Calculated properties

formula	symmetry	method	E − E(R-3c) [meV atom⁻¹]
ilmenite-type LiNbO3	R-3	MACE-MPA-0 (machine-learned potential)	-19.34
CuNbO3	Cc	r2SCAN meta-GGA	-2.93